DFT results

a-HfO<sub>2</sub> with a surface OH coverage of 6.7 per nm², reaction O-H* + Hf(NMe2)4 → O-Hf(NMe2)3* + HNMe2 (Hf(NMe2)4 = tetrakis(dimethylamido)hafnium) at a full inhibitor layer of phenylphosphonic acid (bound by PhPO3H2 + OH* → PC6H5O3* + H* + H2O; 3.3 per nm²), less one molecule per cell,, 1.19 nm² cell, gas at 10 Pa / transition-state theory on optB88-vdW//r²SCAN+rVV10 (remark: not checked against measurements; one patch of a glass that a learned potential made; with estimated vibrations) / log10(net TOF / s⁻¹) at 150 °C, without competing reactions: 1.9 / log10(net TOF / s⁻¹) at 250 °C, without competing reactions: 0.5 / log10(net TOF / s⁻¹) at 350 °C, without competing reactions: -0.4
methyl-terminated amorphous SiO<sub>2</sub> with residual OH (2.8 Si-CH<sub>3</sub> and 1.4 OH per nm²), a model of SiOCH, reaction O-H* + Co(iPr-amd)2 → O-Co(iPr-amd)* + HiPr-amd (Co(iPr-amd)2 = bis(N,N'-diisopropylacetamidinato)cobalt) at a full inhibitor layer of (dimethylamino)trimethylsilane (bound by SiMe3(NMe2) + H* → SiC3H9* + C2H7N; 0.7 per nm²), 1.45 nm² cell, gas at 10 Pa / transition-state theory on rev-vdW-DF2//r²SCAN+rVV10 (remark: not checked against measurements; from a constrained structure, not a true saddle; its electronic state is in doubt; one patch of a glass that a learned potential made; the slab may have a lower form; with estimated vibrations) / log10(net TOF / s⁻¹) at 150 °C, without competing reactions: -2.9 / log10(net TOF / s⁻¹) at 250 °C, without competing reactions: -2.9 / log10(net TOF / s⁻¹) at 350 °C, without competing reactions: -3.1
bare (100) face of TiN, reaction [C2H5S]* + Ru(tmm)(CO)3 → [C2H5S]Ru(tmm)(CO)2* + CO (Ru(tmm)(CO)3 = tricarbonyl(trimethylenemethane)ruthenium) at a full inhibitor layer of diethyl disulfide (bound by Et2S2 → 2 C2H5S*; 2.8 per nm²), 1.78 nm² cell, gas at 10 Pa / transition-state theory on r²SCAN+rVV10 (remark: not checked against measurements; a higher saddle may lie on the way; from a constrained structure, not a true saddle; its electronic state is in doubt; other bonds change too; with estimated vibrations) / log10(net TOF / s⁻¹) at 150 °C, without competing reactions: -26.4 / log10(net TOF / s⁻¹) at 250 °C, without competing reactions: -21.8 / log10(net TOF / s⁻¹) at 350 °C, without competing reactions: -18.6
clean Ru(0001), reaction Ru(acac)2(CO)2 → Ru(acac)2(CO)* + CO* (Ru(acac)2(CO)2 = bis(acetylacetonato)dicarbonylruthenium) at a full inhibitor layer of butanethiol (bound by BuSH → C4H9S* + ½ H2; 5.7 per nm²), 1.57 nm² cell, gas at 10 Pa / transition-state theory on rev-vdW-DF2//r²SCAN+rVV10 (remark: not checked against measurements; a surface atom is drawn up, over an unknown barrier; from a constrained structure, not a true saddle; the final products' energy is unknown; with estimated vibrations) / log10(net TOF / s⁻¹) at 150 °C, without competing reactions: -69.1 / log10(net TOF / s⁻¹) at 250 °C, without competing reactions: -56.6 / log10(net TOF / s⁻¹) at 350 °C, without competing reactions: -48.0
clean W(110), reaction Hf(NMe2)4 → C8H23HfN4* + H* (by C-H scission; Hf(NMe2)4 = tetrakis(dimethylamido)hafnium) at a full inhibitor layer of CF3C2H4SH (bound by CF3C2H4SH → C3H4SF3* + ½ H2; 6.1 per nm²), less one molecule per cell,, 1.48 nm² cell, gas at 10 Pa / transition-state theory on optB88-vdW//r²SCAN+rVV10 (remark: not checked against measurements; the reference layer relaxed to a lower form; with estimated vibrations) / log10(net TOF / s⁻¹) at 150 °C, without competing reactions: -25.4 / log10(net TOF / s⁻¹) at 250 °C, without competing reactions: -21.9 / log10(net TOF / s⁻¹) at 350 °C, without competing reactions: -19.4
clean Cu(111), reaction RuCpEt(CO)2 → Ru(C5H5)Et(CO)* + CO* (RuCpEt(CO)2 = dicarbonyl(cyclopentadienyl)(ethyl)ruthenium) at a full inhibitor layer of butanethiol (bound by BuSH → C4H9S* + ½ H2; 6.1 per nm²), 1.48 nm² cell, gas at 10 Pa / transition-state theory on r²SCAN+rVV10 (remark: not checked against measurements; a surface atom is drawn up, over an unknown barrier; from a constrained structure, not a true saddle; its electronic state is in doubt; the final products' energy is unknown; with estimated vibrations) / log10(net TOF / s⁻¹) at 150 °C, without competing reactions: -45.2 / log10(net TOF / s⁻¹) at 250 °C, without competing reactions: -36.9 / log10(net TOF / s⁻¹) at 350 °C, without competing reactions: -31.3
Si(100)-(2×1), with one H on each dimer atom, carrying the product of Si-H* + Ru(cymene)(chd) → Si-Ru(cymene)(chd·H)*, reaction Ru(cymene)(chd·H)* + H2 → Ru(chd·H)(H2)* + cymene (with further changes of bonds), 1.18 nm² cell, gas at 10 Pa / transition-state theory on optB88-vdW//r²SCAN+rVV10 (remark: not checked against measurements; a lower path may exist; other bonds change too; the precursor's own reaction is doubtful; with estimated vibrations) / log10(net TOF / s⁻¹) at 150 °C, without competing reactions: -8.3 / log10(net TOF / s⁻¹) at 250 °C, without competing reactions: -5.9 / log10(net TOF / s⁻¹) at 350 °C, without competing reactions: -4.3 / log10(net TOF / s⁻¹) at 450 °C, without competing reactions: -3.1